Calculated properties

* gas-phase ligand exchange TiH2CpCl + SiH4 → TiH3Cp + SiH3Cl: collision-limit rate theory on PW6B95-D3(BJ)//ωB97X-D3(BJ) (remark: not checked against measurements; no saddle was found, and the real rate may be far lower; one step's saddle wasn't found in DFT) upper bound on log10(k_∞/cm³ molecule⁻¹ s⁻¹) at 100 °C -26.8, upper bound on log10(k_∞/cm³ molecule⁻¹ s⁻¹) at 200 °C -22.8, upper bound on log10(k_∞/cm³ molecule⁻¹ s⁻¹) at 300 °C -20.2, upper bound on log10(k_∞/cm³ molecule⁻¹ s⁻¹) at 400 °C -18.3
* gas-phase oxidative addition Ir(MeCp) + GeH4 → IrH(GeH3)(MeCp): collision theory for hard spheres 5 Å across (remark: not checked against measurements; no saddle was found, and the real rate may be far lower; needs a change of spin, so may be far slower; may be far slower at low pressure) decadic logarithm of an upper limit on the high-pressure rate constant k_∞ (cm³ molecule⁻¹ s⁻¹) on the singlet potential energy surface at 100 °C -9.5, decadic logarithm of an upper limit on the high-pressure rate constant k_∞ (cm³ molecule⁻¹ s⁻¹) on the singlet potential energy surface at 200 °C -9.5, decadic logarithm of an upper limit on the high-pressure rate constant k_∞ (cm³ molecule⁻¹ s⁻¹) on the singlet potential energy surface at 300 °C -9.5, decadic logarithm of an upper limit on the high-pressure rate constant k_∞ (cm³ molecule⁻¹ s⁻¹) on the singlet potential energy surface at 400 °C -9.4
* the gas-phase protolysis RuH2Cl2 + H2 → RuH3Cl + HCl: collision-limit rate theory on PW6B95-D3(BJ)//ωB97X-D3(BJ) (remark: the same calculation in ωB97M-V missed its lab check on rates; no saddle was found, and the real rate may be far lower; a species has a lower, rearranged form; the pair may lose H2 instead; needs a change of spin, so may be far slower; a species is a high-lying singlet, not what would really form) decadic logarithm of an upper limit on the high-pressure rate constant k_∞ (cm³ molecule⁻¹ s⁻¹) on the singlet potential energy surface at 100 °C -23.9, decadic logarithm of an upper limit on the high-pressure rate constant k_∞ (cm³ molecule⁻¹ s⁻¹) on the singlet potential energy surface at 200 °C -20.6, decadic logarithm of an upper limit on the high-pressure rate constant k_∞ (cm³ molecule⁻¹ s⁻¹) on the singlet potential energy surface at 300 °C -18.4, decadic logarithm of an upper limit on the high-pressure rate constant k_∞ (cm³ molecule⁻¹ s⁻¹) on the singlet potential energy surface at 400 °C -16.9
* vapor-phase ligand metathesis of TiH2Cl2 with BH3 giving TiH3Cl and BH2Cl: collision-limit rate theory on CCSD(T)//ωB97X-D3(BJ) (remark: not checked against measurements; no saddle was found, and the real rate may be far lower; the pair may be trapped as a complex) upper bound on log10(k_∞/cm³ molecule⁻¹ s⁻¹) at 100 °C -25.4, upper bound on log10(k_∞/cm³ molecule⁻¹ s⁻¹) at 200 °C -21.9, upper bound on log10(k_∞/cm³ molecule⁻¹ s⁻¹) at 300 °C -19.6, upper bound on log10(k_∞/cm³ molecule⁻¹ s⁻¹) at 400 °C -17.9